Computed values

| Crystal | System | Theory | Remark | Result |
|---|---|---|---|---|
| self-trapped holes (a peroxide at charge +2) in amorphous In-Ga oxide (In:Ga = 3:1) | on atoms within a few Å of an O site at the top of the valence band, originally bonded to In at 2.01 Å, In at 2.09 Å, In at 2.11 Å, Fermi level at the conduction band minimum, against the perfect film | HSE06 | a learned potential made the glass; not checked against measurements, and a related check on crystals missed; a single hole may be bound too weakly; one site in one model | energy of formation for charge state +1 1.52 eV |
| tetragonal Hf0.5Zr0.5O2 in P42/nmc with Al at 6.25% and Sc at 6.25% of the cation sites and O vacancies at 3.12% of the O sites for charge neutrality | zero pressure, one Hf14Zr14Al2Sc2O62 SQS | r²SCAN+rVV10 | the tetragonal cell is distorted, and is tetragonal only on average | density (ρ) 7.713 g/cm^3 |
| SiHSiH/Ru(10-15) | - | r²SCAN+rVV10//rev-vdW-DF2 | the same calculation in rev-vdW-DF2 missed its lab check; an adsorbate has partly split | formation energy (reference species: SiH4(g), H2(g)) -5.32 eV |
| surface reaction CH(ads) + O(ads) → OH(ads) + C(ads) on Ni(111) | - | rev-vdW-DF2 | this method missed its lab check | energy barrier measured from the isolated adsorbed reactants 1.81 eV |
| gas-phase dissociative ionization e⁻ + SnCl2(OiPr) → SnCl(OiPr) + Cl⁺ + 2 e⁻ | - | PBE0-D3(BJ)//ωB97X-D3(BJ) | not checked against measurements | thermodynamic threshold (T = 0 K) 14.87 eV |
| low-density non-crystalline InGaZnO4 (mass density 5.24 g/cm³) | Ga atom (bonded to 4 O; to 5 O without the defect; 2.27 Å from the defect) at an O vacancy holding one H (charge -1; as H on metal; the missing O was bonded to 1 In, 2 Ga and 1 Zn; nearest metals Zn at 1.6 Å, In at 2.0 Å, Ga at 2.3 Å, In at 3.2 Å and Ga at 3.4 Å) | LAK on r²SCAN geometries | such values missed their lab check; a learned potential made the glass; it may ionize in a larger cell; metals trap two of the electrons, and in HSE06 such forms are almost never as stable as charge +1; the sign means little, as η is near 1 | ⁷¹Ga quadrupolar coupling constant C_Q -11.8 MHz |
| the reaction SiH3Cl* → SiH2Cl* + H* on Mo(111) | - | RPBE//rev-vdW-DF2 | not checked against measurements | ΔE_rxn (species adsorbed separately) -1.49 eV |
| a-In–Ga–Zn–O with cation ratio In:Ga:Zn = 3:1:2 | O atom (neighbours Zn at 2.04 Å (which has 4 O), In at 2.07 Å (6 O), In at 2.24 Å (5 O), In at 2.29 Å (5 O); 2.71 Å from the defect) at an O vacancy (charge 0; the missing O was bonded to 3 In; nearest metals In at 1.3 Å, In at 1.9 Å, In at 2.6 Å, In at 3.6 Å and Zn at 3.8 Å) | r²SCAN ΔSCF | not checked against measurements; a learned potential made the glass | O 1s BE shift vs. mean O BE of the defect-free film -0.20 eV |